Computed values

(1 1 0) V4Fe5Ga surface (space group P4/mmm), t_film = 6.0 Å | r2SCAN (remark: doubtful: it includes the strain energy of another functional's geometry) | surface energy 2.30 J/m2
SrRhCoO6 (space group P312) | HSE12s | largest spin moment on one atom 1.051 μB